Q: What does PBEsol give for Fe2SeTe [P-6m2]?
A: The a-axis length is 3.879 angstrom, the c-axis length is 4.936 angstrom, the theoretical density is 8.216 g/cm³, the mean distance to the closest neighbouring atom is 2.454 angstrom, the shortest Te–neighbor distance in the first coordination shell is 2.586 angstrom and the first-shell Te bond distance (max.) is 2.586 angstrom.

Q: What does PBE give for Ge5SSeTe3 [Cm, No. 8] (+1% strain applied along the [010] axis)?
A: The a-axis length is 7.507 angstrom, the unit cell dimension b is 4.141 angstrom, the c-axis length is 16.70 angstrom, the theoretical density is 5.520 g/cm³, the mean distance to the closest neighbouring atom is 2.686 angstrom and the shortest Se–neighbor distance in the first coordination shell is 2.640 angstrom.